Compound	Space group	Case	Theory	Largest lasting moment of a d shell in the paramagnet [μB]	Largest instantaneous moment of a d shell [μB]
monoclinic Sr2CaRuO6	P21/c	bismuth atom occupying a ruthenium lattice site, sublattice concentration 1/4	PBEsol+DMFT	1.769	2.257